{"formula": "AuHfGeSi", "sg": "P4/nmm, No. 129", "xc": "revTPSS", "reflectance at 589 nm [%]": 59.63, "refractive index at 589 nm": 3.579, "extinction coefficient at 589 nm": 3.807, "refractive index at 193 nm": 1.496, "extinction coefficient at 193 nm": 2.468}
{"formula": "GaLiCo4Ge2", "sg": "P4/mmm, No. 123", "case": "1 + 1 superlattice", "xc": "HSE06", "density of states within about 0.4 eV of the Fermi level [states/eV per atom]": 0.259}